DFT results

Hf2MnIr (I4/mmm, tetragonal)
functional: r2SCAN+rVV10
calculated band gap E_g: 0.00 eV